1. TiZr2Hf2O10 [R3m]: MACE-MPA-0 (machine-learned potential) (remark: without LO-TO splitting) highest zone-center phonon frequency 656 cm⁻¹
2. Pu (plutonium) [Fddd], +3.6% (010) biaxial strain, out-of-plane dimension fixed: PBEsol (remark: without LO-TO splitting) highest zone-center phonon frequency 146 cm⁻¹
3. C10H20N6NiO8S2 [P-1], at 1 GPa: rVV10 (remark: without LO-TO splitting) highest zone-center phonon frequency 3218 cm⁻¹
4. Au3ZrS4 [P-43m]: PET-OMat-S (machine-learned potential) (remark: without LO-TO splitting) highest zone-center phonon frequency 362 cm⁻¹
5. NbS2 (niobium disulfide), 2D sheet: PET-OMat-S (machine-learned potential) (remark: without LO-TO splitting) highest zone-center phonon frequency 382 cm⁻¹
6. Na2CrO4 (sodium chromate) [R-3], -0.5% biaxial strain parallel to (0001): r2SCAN (remark: without LO-TO splitting) highest zone-center phonon frequency 973 cm⁻¹
7. 4H-GeC [P63mc], -4.5% uniaxial strain along [0001]: r2SCAN (remark: without LO-TO splitting) highest zone-center phonon frequency 849 cm⁻¹
8. Pt4TaSe8Te2 [P3m1]: rVV10 (remark: without LO-TO splitting) highest zone-center phonon frequency 212 cm⁻¹
9. AlGaIr4Ni2 [P4/mmm]: PBEsol (remark: without LO-TO splitting) highest zone-center phonon frequency 344 cm⁻¹
10. Sn4WC5 [P3m1]: PET-MAD-S 1.6 (machine-learned potential) (remark: without LO-TO splitting) highest zone-center phonon frequency 714 cm⁻¹
11. PtSbSe [P3m1]: PET-OMAD-S (machine-learned potential) (remark: without LO-TO splitting) highest zone-center phonon frequency 173 cm⁻¹
12. Ba2PtNiSb2 [P-6m2]: PBEsol (remark: without LO-TO splitting) highest zone-center phonon frequency 202 cm⁻¹
13. Cs2NaBi [P63/mmc]: PBEsol (remark: without LO-TO splitting) highest zone-center phonon frequency 126 cm⁻¹
14. C16H12N2O8PtS4 [P-1]: rVV10 (remark: without LO-TO splitting) highest zone-center phonon frequency 3156 cm⁻¹
15. MnSO4 [Cmcm], -3.6% biaxial strain in the (001) plane, other dimensions held: PBEsol (remark: without LO-TO splitting) highest zone-center phonon frequency 1232 cm⁻¹
16. C7H12Cl6N6O6 [C2]: r2SCAN+D3(BJ) (remark: without LO-TO splitting) highest zone-center phonon frequency 3773 cm⁻¹